First-principles data

r2SCAN+rVV10 gives a surface W atom (bonded to 10 W, and to C of the adsorbate; 0.1 Å below the adsorbate-free surface's top heavy atom; one of 2 alike) beside intact adsorbed RuCpEt(CO)2 on clean W(110) (adsorbed at an areal density of 0.88/nm²) a shortest W–W bond length of 2.64 angstrom, a maximum W–W bond length of 3.30 angstrom and a W–C bond length to the adsorbate of 2.05 angstrom.